| formula | space group | case | functional | remark | result |
|---|---|---|---|---|---|
| TlAuSe2 | P4/mbm | - | optB86b-vdW | - | formation energy -0.19 eV/atom |
| MnMo3 | Fm-3m | (221)-oriented surface | r2SCAN | - | surface energy 2.80 J/m2 |
| Fe2In2Th4GePO10 | P4mm | - | r2SCANh | the magnetic order is undecided | magnetic moment 0.00 μB/atom |
| Sc2TaN3 | P63/mmc | - | r2SCAN | - | density 7.95 g/cm³; cohesive energy 7.04 eV/atom; states at Fermi level 0.049 per eV per atom |
| CuCo2Ge3 | Pnma | - | r2SCAN | - | density 8.18 g/cm³; energy above competing phases 65 meV/atom; cohesive energy 4.17 eV/atom; states at Fermi level 0.34 per eV per atom |
| Al2GaScO6 | Pna21 | (100)-oriented surface | r2SCAN | - | surface energy 1.78 J/m2 |
| Fe5B2Sb | I4/mcm | - | r2SCAN | - | formation energy -0.02 eV/atom |
| CrHfP | Pnma | - | r2SCAN | - | largest atomic moment 2.40 μB; magnetisation 0.00 T; size of the spin polarisation at Fermi level 0.00 %; lead of parallel spins over the best other order -170 meV per magnetic atom |